DFT results

Compound; Symmetry; System; Functional; Theoretical smallest direct gap [eV]
Pb4CdTe5; C2/m; (100) surface, 7.7 Å film; HSE06; 1.046